First-principles data

LAK on r²SCAN geometries run on InGaZnO4 with an amorphous structure, O atom (bonded to 1 In and 2 Ga; 3.46 Å from the defect) at interstitial H (charge -1; as H on metal; nearest metals Zn at 1.7 Å, Ga at 1.9 Å, In at 3.0 Å, In at 3.3 Å and Zn at 3.4 Å) (remark: such values missed their lab check; a learned potential made the glass; usually not the lowest form at this charge) finished: C_Q(¹⁷O) = 4.34 MHz